Calculations on the band of the bend of OH bonded to Si (mixed with the Si-O stretch of OH bonded to Si; motion of the slab's own bonds; the higher in wavenumber of 2 such; one mode per cell) at the reacting site after the step O-H* + MoOCl4 → O-MoOCl3* + HCl on hydroxylated (101) face of α-cristobalite SiO₂ with 4.9 OH nm⁻² present as single silanols (1.6 nm² cell) with PBEsol (remark: such values missed their lab check in r2SCAN+rVV10; the product may have lower forms) yield a harm. freq. of 942 1/cm.